Simulation summary

## non-crystalline HfO2 with 6.7 F atoms per square nanometre, reaction Hf* + 4 F* + 3 SiH4(g) → Hf vacancy + HfH3F(g) + 3 SiH3F(g) at a top Hf atom (originally bonded to 5 F and 1 O), 1.19 nm^2 surface supercell
HSE06-D3(BJ)//r2SCAN+rVV10 results
remark: r2SCAN+rVV10 missed its lab check on which materials etch; one patch of a glass that a learned potential made; the surface is metastable, as it has a lower form
energy change of the overall reaction per etched atom: 7.37 eV

## fivefold-coordinated site on the α-AlF3 (01-12) surface, reaction Al* + 3 F* + SiCl4(g) → Al vacancy + AlF2Cl(g) + SiFCl3(g) at a top Al atom (originally bonded to 5 F), 1.92 nm^2 surface supercell
RPBE//r2SCAN+rVV10 results
remark: r2SCAN+rVV10 missed its lab check on which materials etch
energy change of the overall reaction per etched atom: 2.97 eV

## β-ZrF4(100) carrying one extra ZrF4 formula unit, reaction Zr* + 4 F* + 4 Hhfac(g) → Zr(hfac)4(g) + 4 HF(g) at the added Zr atom (originally bonded to 6 F), 1.54 nm^2 surface supercell
HSE06-D3(BJ)//r2SCAN+rVV10 results
remark: r2SCAN+rVV10 missed its lab check on which materials etch
energy change of the overall reaction per etched atom: 1.23 eV

## HfF4(100) plus one HfF4 unit, reaction Hf* + 4 F* + SiH4(g) → HfHF3(g) + SiH3F(g) at the added Hf atom (originally bonded to 6 F), 1.52 nm^2 surface supercell
rev-vdW-DF2//r2SCAN+rVV10 results
remark: r2SCAN+rVV10 missed its lab check on which materials etch
energy change of the overall reaction per etched atom: 2.37 eV

## fluorinated α-Al2O3 (0001) surface with an F coverage of 15.3 nm⁻², reaction Al* + 3 F* + Sn(acac)2(g) → Al vacancy + AlF2(acac)(g) + SnF(acac)(g) at a top Al atom (originally bonded to 3 O and 3 F), 1.37 nm^2 surface supercell
RPBE//r2SCAN+rVV10 results
remark: r2SCAN+rVV10 missed its lab check on which materials etch
energy change of the overall reaction per etched atom: 0.99 eV

## bulk ZrF4 (C2/c), etch reaction ZrF4(s) + 2 NH3(g) → ZrF2(NH2)2(g) + 2 HF(g)
rev-vdW-DF2//r2SCAN+rVV10 results
remark: only r2SCAN+rVV10 has a lab check's verdict
energy change of the overall reaction per etched atom: 4.36 eV